Computed values

formula & case & functional & remark & result \\
\hline
shorted capacitor of monoclinic (P21/c) ZrO$_2$ (001) between N-ended TiN(111) electrodes & 8 cation planes thick, clamped to the polar phase's lattice, twofold axis a along the polar phase's long axis, rock-salt TiN strained to fit the film, abrupt single-domain model & r2SCAN+rVV10 & not checked against measurements; the film didn't stay uniform, so its phase and any polarization are only the starting ones; an electrode reconstructed; an electrode reconstructed in the reference capacitor & change in the capacitor's total energy on going from the polar film to this phase -19 meV per formula unit \\
shorted capacitor of monoclinic (P21/c) HfO$_2$ (001) between Ta-ended TaN(111) electrodes & 8 cation planes thick, clamped to the polar phase's lattice, twofold axis a along the polar phase's long axis, rock-salt TaN strained to fit the film, abrupt single-domain model & RPBE on r2SCAN+rVV10 geometries & not checked against measurements; an electrode reconstructed in the reference capacitor & change in the capacitor's total energy on going from the polar film to this phase -10 meV per formula unit; part of the energy relative to the polar capacitor that comes from the two interfaces and the field 0.65 J/m2 \\
a shorted capacitor of monoclinic (P21/c) Hf0.5Zr0.5O2 (001) between O-ended RuO2(100) electrodes & 8 cation planes thick, ordered alloy, clamped to the polar phase's lattice, twofold axis a along the polar phase's long axis, rutile RuO2 strained to fit the film, abrupt single-domain model & spin-polarized r2SCAN+rVV10 on geometries relaxed without spin & not checked against measurements; an energy is sensitive to spin; the reference film became distorted at an interface & change in the capacitor's total energy on going from the polar film to this phase 19 meV per formula unit \\
Hf$_{0.5}$Zr$_{0.5}$O$_2$(001) thin-film capacitor (monoclinic P21/c phase, Pt(110) electrodes, short-circuited) & 8 cation planes thick, ordered alloy, clamped to the polar phase's lattice, twofold axis a along the polar phase's long axis, fcc Pt strained to fit the film, abrupt single-domain model & PBEsol on r2SCAN+rVV10 geometries & not checked against measurements; the electrode is strained by up to 5.7%; an electrode reconstructed; an electrode reconstructed in the reference capacitor & change in the capacitor's total energy on going from the polar film to this phase -40 meV per formula unit; part of the energy relative to the polar capacitor that comes from the two interfaces and the field 0.09 J/m2 \\